[r²SCAN] Sc5Au4In(101) surface in P4/mmm, No. 123, film 13.2 angstroms in thickness: mean nearest-neighbour (NN) spacing = 2.850 Å, z_max − z_min of the slab's atomic positions = 12.24 Å, separation of the closest pair of atoms = 2.724 Å
[HSE] Cd2ZnS3(10-10) surface in P6_3mc, No. 186, film 10.4 angstroms in thickness: mean nearest-neighbour (NN) spacing = 2.407 Å, z_max − z_min of the slab's atomic positions = 8.981 Å, separation of the closest pair of atoms = 2.221 Å
[GGA-PBEsol] Fe3Si(0001) surface in P6_3/mmc, No. 194, film 8.1 angstroms in thickness: mean nearest-neighbour (NN) spacing = 2.443 Å, z_max − z_min of the slab's atomic positions = 6.331 Å, separation of the closest pair of atoms = 2.438 Å
[HSE] Pb2HgS2I2(010) surface in C2/m, No. 12, film 8.9 angstroms in thickness: mean nearest-neighbour (NN) spacing = 2.667 Å, z_max − z_min of the slab's atomic positions = 7.323 Å, separation of the closest pair of atoms = 2.353 Å
[rVV10] InGaSe3 in P2_1/m, No. 11, two-dimensional structure, 3 monolayers: mean nearest-neighbour (NN) spacing = 2.517 Å, out-of-plane distance between the outermost atoms = 13.79 Å, mean layer spacing = 5.219 Å
[r²SCAN] BaZrP2(11-20) surface in R-3m, No. 166, film 3.9 angstroms in thickness: mean nearest-neighbour (NN) spacing = 2.684 Å, z_max − z_min of the slab's atomic positions = 2.539 Å, separation of the closest pair of atoms = 2.517 Å
[HSE] scheelite SrWO4 in I41/a, (101) surface, 4.9 Å film: mean nearest-neighbour (NN) spacing = 1.876 Å, z_max − z_min of the slab's atomic positions = 4.410 Å, separation of the closest pair of atoms = 1.757 Å
[HSE] AgZnInSe3 in Cm, (010) surface, 4.1 Å film: mean nearest-neighbour (NN) spacing = 2.452 Å, z_max − z_min of the slab's atomic positions = 2.735 Å, separation of the closest pair of atoms = 2.385 Å
[r²SCAN] Pb3SnS2Se2 in P4/mmm, (110) surface, 6.0 Å film: mean nearest-neighbour (NN) spacing = 2.687 Å, z_max − z_min of the slab's atomic positions = 2.971 Å, separation of the closest pair of atoms = 2.654 Å
[HSE] VOF(001) surface in P4_12_12, No. 92, film 6.1 angstroms in thickness: mean nearest-neighbour (NN) spacing = 1.869 Å, z_max − z_min of the slab's atomic positions = 4.738 Å, separation of the closest pair of atoms = 1.799 Å
[r²SCAN] SrPtZn(100) surface in P4/nmm, No. 129, film 8.7 angstroms in thickness: mean nearest-neighbour (NN) spacing = 2.745 Å, z_max − z_min of the slab's atomic positions = 6.574 Å, separation of the closest pair of atoms = 2.531 Å
[GGA-PBEsol] Ni5Cu(11-20) surface in P-6m2, No. 187, film 6.1 angstroms in thickness: mean nearest-neighbour (NN) spacing = 2.366 Å, z_max − z_min of the slab's atomic positions = 4.900 Å, separation of the closest pair of atoms = 2.336 Å
[GGA-PBEsol] VNiSi(010) surface in Pnma, No. 62, film 3.5 angstroms in thickness: mean nearest-neighbour (NN) spacing = 2.302 Å, z_max − z_min of the slab's atomic positions = 2.139 Å, separation of the closest pair of atoms = 2.287 Å
[r²SCAN] Au2Ag3In2 in C2/m, (100) surface, 9.6 Å film: mean nearest-neighbour (NN) spacing = 2.839 Å, z_max − z_min of the slab's atomic positions = 8.670 Å, separation of the closest pair of atoms = 2.787 Å
[r²SCAN] CaLaCo4P4(101) surface in P4/mmm, No. 123, film 7.1 angstroms in thickness: mean nearest-neighbour (NN) spacing = 2.312 Å, z_max − z_min of the slab's atomic positions = 6.110 Å, separation of the closest pair of atoms = 2.105 Å
[r²SCAN] ZrTaIr2(110) surface in P4/mmm, No. 123, film 4.2 angstroms in thickness: mean nearest-neighbour (NN) spacing = 2.677 Å, z_max − z_min of the slab's atomic positions = 2.256 Å, separation of the closest pair of atoms = 2.592 Å
[GGA-PBEsol] Ta3W2Mo, thin film exposing the (100) face, ~8 Å thick, indexed on the ordered crystal's axes, outermost W replaced by Ru: mean nearest-neighbour (NN) spacing = 2.606 Å, out-of-plane distance between the outermost atoms = 7.050 Å, shortest interatomic distance between a substituted site and the remainder of the film = 2.429 Å
[GGA-PBEsol] BaAu3Ge, thin film exposing the (100) face, ~12 Å thick, indexed on the ordered crystal's axes, outermost Au replaced by Zn: mean nearest-neighbour (NN) spacing = 2.703 Å, out-of-plane distance between the outermost atoms = 9.750 Å, shortest interatomic distance between a substituted site and the remainder of the film = 2.513 Å
[r²SCAN] MgLaPd2Ge2 in P-3m1, (10-10) surface, 3.7 Å film: mean nearest-neighbour (NN) spacing = 2.578 Å, z_max − z_min of the slab's atomic positions = 2.531 Å, separation of the closest pair of atoms = 2.392 Å
[r²SCAN] ordered RbCl0.8I0.2(100) surface in C2/m, No. 12, film 13.7 angstroms in thickness: mean nearest-neighbour (NN) spacing = 3.249 Å, z_max − z_min of the slab's atomic positions = 12.54 Å, separation of the closest pair of atoms = 3.088 Å
[GGA-PBEsol] AlB2-type CrB2(11-20) surface, film 7.4 angstroms in thickness: mean nearest-neighbour (NN) spacing = 1.865 Å, z_max − z_min of the slab's atomic positions = 6.069 Å, separation of the closest pair of atoms = 1.681 Å
[r²SCAN] HfCoSi(100) surface in P4/nmm, No. 129, film 7.4 angstroms in thickness: mean nearest-neighbour (NN) spacing = 2.394 Å, z_max − z_min of the slab's atomic positions = 5.828 Å, separation of the closest pair of atoms = 2.254 Å
[GGA-PBEsol] AuCu2Sn4, (0001) film, about 9 Å thick (on the ordered crystal's own axes), with Bi for the outermost Sn: mean nearest-neighbour (NN) spacing = 2.702 Å, out-of-plane distance between the outermost atoms = 7.523 Å, shortest interatomic distance between a substituted site and the remainder of the film = 2.755 Å
[r²SCAN] La2Rh2Pd in Immm, (100) surface, 9.1 Å film: mean nearest-neighbour (NN) spacing = 2.690 Å, z_max − z_min of the slab's atomic positions = 7.286 Å, separation of the closest pair of atoms = 2.571 Å